First-principles data

* TlAgGeF6 (P312), -4.5% biaxial strain in the (0001) plane, other dimensions held: DFT (r2SCAN) (remark: doubtful: two programs disagree under PBEsol) strain energy 26.02 meV atom⁻¹
* WHfSSe3 (P3m1): TM (remark: doubtful: it includes the strain energy of another functional's geometry) formation energy per atom -0.9 eV/atom
* SnMgSe2 (R-3m): DFT (PBEsol) calculated minimum vertical band gap 0.366 eV
* Al5Ga2N7 (R3m): PET-OMat-S+D3(BJ) (machine-learned potential) V/N 11 Å³/atom
* Cr3Ru (Immm): hybrid DFT (HSE06) density of states N(E) averaged over approximately E_F ± 0.2 eV 0.767 states/eV per atom, mean Fermi velocity ⟨v_F⟩ 4.681 10⁵ m/s, polycrystalline shear modulus in the Voigt-Reuss-Hill approximation 151.9 GPa, VRH-averaged elastic modulus E 390.7 GPa, ν_VRH 0.286, isotropic aggregate V_P 7.480 km/s
* HgCu2GeS2Te2 (C2), -2% biaxial strain in the (010) plane: DFT (PBEsol) (remark: without LO-TO splitting) highest phonon wavenumber at q = 0 (without LO–TO splitting) 342 cm⁻¹
* SnHgCu2SeSTe2 (P1): DFT (PBEsol) bulk modulus B 59 GPa
* Zn3CaSe4 (Pm): vdW-DF2 calculated minimum vertical band gap 0.774 eV
* Hf2GeN (P63/mmc), +2.4% biaxial strain in the (0001) plane, other dimensions held: rev-vdW-DF2 density of states N(E) averaged over approximately E_F ± 0.2 eV 0.382 states/eV per atom, strain energy 18.65 meV atom⁻¹, average in-plane stress (σ_xx + σ_yy)/2 (tensile > 0) 7.697 GPa
* RhIrScMg (F-43m): hybrid DFT (HSE06) formation energy per atom -0.9 eV/atom
* CsTlCaBrI3 (Imm2): HISS V/N 46 Å³/atom
* La2SbSe (P4/mmm): DFT (r2SCAN) density of states N(E) averaged over approximately E_F ± 0.2 eV 0.436 states/eV per atom, mean Fermi velocity ⟨v_F⟩ 6.147 10⁵ m/s, orientationally averaged unscreened plasma frequency 3.782 eV, unscreened plasma energy in the basal plane 3.711 eV, bare c-axis plasma frequency ω_p,c 3.920 eV, directionally averaged resistivity–mean free path product 22.42 10⁻¹⁶ Ω m²